Crystal, Case, Theory, Remark, Result
"bare TaN(100), cubic phase, distorted", "HfCl4 adsorbed on a full inhibitor layer of acetic acid (bound by AcOH → C2H3O2* + ½ H2; 5.2 per nm²), less one molecule per cell,, 1.54 nm² cell, gas at 10 Pa", transition-state theory on rev-vdW-DF2//r²SCAN+rVV10, not checked against measurements; its electronic state is in doubt; the ideal slab's distortion is peculiar to this cell; with estimated vibrations, "log10 of the equilibrium fractional coverage by the intact molecule at 250 °C, ignoring reactions 0.0"
"W(110), with half a layer of O in threefold hollows (2×1)", "bis(ethylcyclopentadienyl)ruthenium adsorbed on a full inhibitor layer of (dimethylamino)trimethylsilane (bound by SiMe3(NMe2) → SiC3H9* + C2H6N*; 1.2 per nm²), 1.70 nm² cell, gas at 10 Pa", transition-state theory on rev-vdW-DF2//r²SCAN+rVV10, not checked against measurements; with estimated vibrations, "log10 of the equilibrium fractional coverage by the intact molecule at 250 °C, ignoring reactions -6.2"
"native cobalt oxide, modelled as wurtzite CoO(0001) with 5.7 bridging OH/nm²", "tetrakis(dimethylamido)hafnium adsorbed on a full inhibitor layer of butylphosphonic acid (bound by BuPO3H2 → PC4H10O3* + H*; 2.8 per nm²), less one molecule per cell,, 1.40 nm² cell, gas at 10 Pa", transition-state theory on r²SCAN+rVV10, not checked against measurements; with estimated vibrations, "log10 of the equilibrium fractional coverage by the intact molecule at 250 °C, ignoring reactions -8.3"
a-Al2O3 with an OH site density of 7.2 sites/nm², "MoO2Cl2 adsorbed on a full inhibitor layer of (dimethylamino)dimethyl(3,3,3-trifluoropropyl)silane (bound by SiMe2(C2H4CF3)(NMe2) + H* → SiC5H10F3* + C2H7N; 1.8 per nm²), 1.11 nm² cell, gas at 10 Pa", transition-state theory on rev-vdW-DF2//r²SCAN+rVV10, not checked against measurements; one patch of a glass that a learned potential made; the slab has a lower form; with estimated vibrations, "log10 of the equilibrium fractional coverage by the intact molecule at 400 °C, ignoring reactions -10.6"